First-principles data

We ran HSE on orthorhombic Ni2LaSbN (100) (Cmcm) (5.6 Å thin film) and found that its computed bandgap energy is 0.00 eV.
When the (100) surface of Sn2MnTe4 (C2/m) (20.3 Å film) is calculated with PBEsol+DMFT, the largest local d moment surviving at long times in the paramagnet is 3.759 μ_B and the maximum short-time (τ = 0) d-shell moment is 3.875 μ_B.
When monoclinic MoTa2Ge2Si4 (001) (C2) (6.6 Å thin film) is calculated with r²SCAN, the WF is 4.12 eV.
When Pt6TeSe5 (R32) is calculated with r²SCAN, the E_f is -0.08 eV atom⁻¹.